DFT results

Calculations on Mg2Y2LuIn [P-3m1, #164] (+0.75% (0001) biaxial strain) with PET-OMAD-S (machine-learned potential) yield an energy relative to the unstrained cell of 1.105 meV/atom and a mean in-plane stress, positive in tension of 0.916 GPa.
Calculations on Al3GaO6 [Pc, #7] (uniaxially strained by +2% along [010], zero transverse strain) with PBEsol yield an energy relative to the unstrained cell of 4.571 meV/atom and a uniaxial stress, positive in tension of 8.244 GPa.
Calculations on Sn2TiS2Se4 [P-3m1] (-1.5% biaxial strain in the (0001) plane) with MACE-MPA-0+D3(BJ) (machine-learned potential) yield an energy relative to the unstrained cell of 4.596 meV/atom and a mean in-plane stress, positive in tension of -2.167 GPa.
Calculations on RhPdZnAl [P4mm] (+3% uniaxial strain along [110]) with PET-MAD-S 1.6 (machine-learned potential) yield an energy relative to the unstrained cell of 7.577 meV/atom and a uniaxial stress, positive in tension of 6.073 GPa.